At the MACE-MPA-0 (machine-learned potential) level, CaSnNb₂O₈ in #119 shows an energy of formation of -2.4 eV/atom.